{"formula": "intermediate of the gas-phase reaction RuCp2 + Si(OH)(OSiH3)3 → RuCp(OH) + Si(OSiH3)3(cyclo[CHCHCHCHCH])", "case": "singlet, with both the old and the new bonds; second reactant: a molecular model of a lone silanol; surface modeled: silica", "xc": "ωB97X-D3(BJ)", "Ru-C distance (bond that the reaction breaks) [Å]": 2.16, "Ru-C Mayer bond order (bond that the reaction breaks)": 2.24, "Si-O distance (bond that the reaction breaks) [Å]": 1.92, "Si-O Mayer bond order (bond that the reaction breaks)": 0.68, "Ru-O distance (bond that the reaction forms) [Å]": 2.09, "Ru-O Mayer bond order (bond that the reaction forms)": 0.43}
{"formula": "the product complex of the gas-phase protolysis Ru(dmpd)2 + HI → Ru(dmpd)I + Hdmpd", "case": "singlet; Hdmpd: 2,4-dimethyl-1,3-pentadiene, dmpd: 2,4-dimethylpentadienyl", "xc": "ωB97X-D3(BJ)", "Ru-C distance (bond that the reaction breaks) [Å]": 2.16, "Ru-C Mayer bond order (bond that the reaction breaks)": 2.26, "H-I distance (bond that the reaction breaks) [Å]": 2.90, "H-I Mayer bond order (bond that the reaction breaks)": 0.00, "Ru-I distance (bond that the reaction forms) [Å]": 2.68, "Ru-I Mayer bond order (bond that the reaction forms)": 0.90}
{"formula": "reactant complex of the gas-phase reaction Ru(C2H5)Cp(CO)2 + Si(NH2)(OSiH3)3 → Ru(NH2)Cp(CO)2 + Si(OSiH3)3(CH2CH3)", "case": "singlet; second reactant: a molecular model of an amino group on oxide; surface modeled: silicon oxynitride", "xc": "ωB97X-D3(BJ)", "Ru-C distance (bond that the reaction breaks) [Å]": 2.13, "Ru-C Mayer bond order (bond that the reaction breaks)": 0.91, "Si-N distance (bond that the reaction breaks) [Å]": 1.70, "Si-N Mayer bond order (bond that the reaction breaks)": 1.35, "Ru-N distance (bond that the reaction forms) [Å]": 5.46, "Ru-N Mayer bond order (bond that the reaction forms)": 0.00}